Computed values

r2SCAN gives the (11-20) surface of Ta3W3Mo (R3m) (11.3 Å film) a work function Φ of 4.77 eV.